Calculated properties

Formula; Space group; Theory; Result; measured
InGaPAs; R3m; PBEsol0; computed minimum direct band gap 1.725 eV; -
cadmium selenide; P6_3/mmc; PET-OMAD-S (machine-learned potential); "Hill shear modulus 12.29 GPa; polycrystalline Young's modulus (Hill) 34.81 GPa; relative energy vs. the wurtzite polymorph 129.1 meV per atom; isotropic Poisson ratio (VRH) 0.416; longitudinal wave velocity of the polycrystalline aggregate 3.490 km/s; polycrystalline shear wave velocity 1.324 km/s"; "CdSe (P63mc): shear modulus 15.3 GPa, Young's modulus 42 GPa, Poisson's ratio 0.37, longitudinal speed of sound 3.57 km/s (single crystal, low temperature, resonant Brillouin scattering); CdSe (hexagonal, class 6mm, P63mc): transverse speed of sound 1540 m/s, or 1.54 km/s (piezoelectrically stiffened shear mode v4D)"